{"formula": "orthorhombic Ti4Nb12GaB15", "sg": "Fmm2", "xc": "PBEsol", "density of states within about 0.4 eV of the Fermi energy [states/eV per atom]": 0.306}
{"formula": "Pd5Au2Cu", "sg": "Pbam", "xc": "r2SCAN+rVV10", "density of states within about 0.4 eV of the Fermi energy [states/eV per atom]": 0.971}